PBE gives NiLiO6Cl [P312, trigonal] (biaxially strained by -1% in the (11-20) plane) an energy difference ΔE with respect to the unstrained lattice of 1.380 meV per atom and a mean in-plane stress σ∥ (positive = tensile) of -1.742 GPa.

PBE predicts that Hf5C2N3 [R-3m] (+2.4% biaxial strain in the (0001) plane) (remark: doubtful) has an energy difference ΔE with respect to the unstrained lattice of 22.35 meV per atom.

AM05 gives cubic BZO (biaxially strained by +3% in the (001) plane) an energy difference ΔE with respect to the unstrained lattice of 26.69 meV per atom and a mean in-plane stress σ∥ (positive = tensile) of 9.166 GPa.

SevenNet-0 (machine-learned potential) gives Ge2SiN4 [Cc, monoclinic] (-4.5% equibiaxial strain in (010), other strain components zero) an energy difference ΔE with respect to the unstrained lattice of 71.43 meV per atom and a mean in-plane stress σ∥ (positive = tensile) of -24.85 GPa.

rigid-ion Morse (force field) predicts that GeSi3O8 [C2, monoclinic] (biaxially strained by -2.25% in the (001) plane) has an energy difference ΔE with respect to the unstrained lattice of 2.182 meV per atom and a mean in-plane stress σ∥ (positive = tensile) of -1.198 GPa.

r2SCAN predicts that Rh5B4 (rhodium boride) [P6_3/mmc, hexagonal] (uniaxial strain ε = -1.5% along [11-20]) has an energy difference ΔE with respect to the unstrained lattice of 1.518 meV per atom and a σ_uniaxial (tensile > 0) of -3.047 GPa.

PBEsol gives Sn8STe7 [Pmmm, orthorhombic] (biaxially strained by -3% in the (100) plane) an energy difference ΔE with respect to the unstrained lattice of 17.82 meV per atom and a mean in-plane stress σ∥ (positive = tensile) of -3.181 GPa.

CHGNet 0.3.0 (machine-learned potential) predicts that Ru7Rh intermetallic [Amm2, orthorhombic] (shear strain of +1.2% between the [001] and [100] directions) has an energy difference ΔE with respect to the unstrained lattice of 0.429 meV per atom and a τ_shear of 0.835 GPa.